DFT results

With harmonic transition-state theory on rev-vdW-DF2, we obtain for CHNH2* → CNH2* + H* on Ru(10-15) (remark: this method missed its lab check on barriers) a log10(k1/s⁻¹), forward step, T = 200 °C of 11.8, a log10(k1/s⁻¹), forward step, T = 300 °C of 12.0, a log10(k1/s⁻¹), forward step, T = 400 °C of 12.1 and a common logarithm of the rate constant of the back reaction in s⁻¹ per site, at 300 °C and unit coverages of 5.6.
With HSE06 on r2SCAN geometries, we obtain for amorphous SiO2 with one added Ba atom (charge +2, Fermi level at mid-gap, mean over cells' lowest sites) (remark: not checked against measurements; a learned potential made the glass) a solution energy with a gas-phase Ba atom as reference of -4.98 eV.